Simulation summary

compound & symmetry & system & theory & average surface energy of the two slab faces [J m-2] & mean direction-averaged surface stress (tensile positive) [N/m] \\
\hline
PrPdPb & P-62m & (0001) surface, ending in Pr3Pd over Pd2Pb3 and, on the other side, ending in Pd2Pb3 over Pr3Pd & r²SCAN & 1.19 & 0.7 \\
ZrFe₂Zn₂₀ & Fd-3m, no. 227 & (111) surface plane, outermost layer Zr, subsurface 3 Zn and, on the other side, outermost layer 3 Zn, subsurface 3 Zn and 6 Zn & r²SCAN & 1.33 & 1.2 \\
SrCoRuO₆ & P312, no. 149 & (10-11) surface plane, outermost layer 2 O, subsurface Ru and, on the other side, outermost layer 2 O, subsurface Co & r²SCAN+U & 0.67 & 0.8 \\
Cu₂HgGeSe₂S₂ & C2, no. 5 & (110) surface plane, outermost layer a half-occupied layer of Hg, subsurface Se and, on the other side, outermost layer a half-occupied layer of Hg, subsurface S & r²SCAN & 0.41 & -0.2 \\